First-principles data

Q: What does GGA-PBE give for InGdLi$_2$ in Fm$\bar{3}$m?
A: The density is 5.734 g/cm³, the mean distance to the nearest neighbour is 2.996 Å, the lattice constant a is 6.919 Å and the mean distance from the Gd site to its 8 nearest neighbours is 2.996 Å.

Task: estimate the GGA-PBEsol result for a sheet of ScAsSe2Te (remark: doubtful).
Answer: ionization energy 4.54 eV

Q: What does PBE+U give for MnCu3Ni2O6 in P-3m1?
A: The magnetic moment is 0.50 μB per atom.

Q: What does LDA give for InBN2 in P-4m2 (remark: without LO-TO splitting)?
A: The highest zone-center phonon is 897 cm⁻¹.